Calculated properties

Crystal  Space group  Case  Functional  Remark  Result
Fe  Im-3m  cleavage through a sheet of As on Fe sites in the (100) plane, 3.22 As per nm² or 1 per 4 primitive cells of the plane, neutral cell, cut between atomic planes 1.39 Å apart  r²SCAN on rescaled PBEsol geometries  the same calculation in PBEsol missed its lab check  change in relaxed cleavage energy per arsenic atom (energy of segregation from the crystal to the cleaved surface, negative means embrittlement) -1.30 eV; change in relaxed work of separation ΔW_sep/W_sep,0 relative to the pure crystal -13.4 %
cubic CoSi2  Fm-3m  cleavage along a (111) plane doped with As at Si sites, fluorite-type structure, 2.05 As per nm² or 1 per 4 primitive cells of the plane, neutral cell, cut between atomic planes 1.53 Å apart, with Si outermost on both sides  r²SCAN+rVV10 on r²SCAN geometries  not checked against measurements  change in relaxed cleavage energy per arsenic atom (energy of segregation from the crystal to the cleaved surface, negative means embrittlement) -1.37 eV; change in relaxed work of separation ΔW_sep/W_sep,0 relative to the pure crystal -11.7 %; relaxed work of separation W_sep (both surfaces combined) 3.39 J/m^2